DFT results

With LDA, we obtain for Y₃ScS₆ (Cm) (remark: doubtful) an electron band mass of 0.60 m_0.

Calculations on CsNaPbF₆ (P312) with optB88-vdW yield an electron band mass of 1.28 m_0.

Calculations on LaLuNb₂O₈ (Cm) with PBEsol (remark: doubtful) yield an electron band mass of 1.46 m_0.

With PBEsol, we obtain for NaMgIrH₆ (F4̄3m) an electron band mass of 0.49 m_0.

Calculations on CaHg3F8 (Pm-3m) with r2SCAN yield an electron band mass of 0.42 m_0.

Calculations on Be4ZnSe5 (R3m) with PBEsol yield an electron band mass of 0.36 m_0.

With r2SCAN, we obtain for MgAg2GeS4 (I-4) an electron band mass of 0.22 m_0.

With optPBE-vdW, we obtain for Na2CdZn3AlGaTe8 (P1) an electron band mass of 0.12 m_0.